Compound & Space group & Case & Method & Result \\
\hline
AgCuInGaTe4 & I-4 & - & derived from HSE06, and from the study of doping limits (r²SCAN+rVV10, against HSE06's band edges) & span between the two doping limits 0.80 eV \\
Nb2CAs MAX phase & P6_3/mmc & (10-12) facet & r2SCAN & work function 3.52 eV \\
ZrTi2Co & P4/mmm & - & r2SCAN & density 6.15 g/cm³; energy above competing phases 65 meV/atom; cohesive energy 5.09 eV/atom; states at Fermi level 0.91 per eV per atom \\
MgCdSe2 & Pna2_1 & - & r2SCAN & density 4.44 g/cm³; energy above competing phases 2 meV/atom; cohesive energy 3.08 eV/atom \\
YScN2 & R-3m & - & HSE06 & calculated band gap 0.94 eV \\
Ta4Ga2C & Pbam & (011) surface & r2SCAN & surface energy 2.62 J/m² \\
ZrGeO3 & R-3 & - & r²SCAN+U+rVV10 & shear modulus 25 GPa; Young's modulus 63 GPa \\
AlTaO4 (aluminum tantalate) & Pbcn & (010) facet & r2SCAN & surface energy 1.41 J/m² \\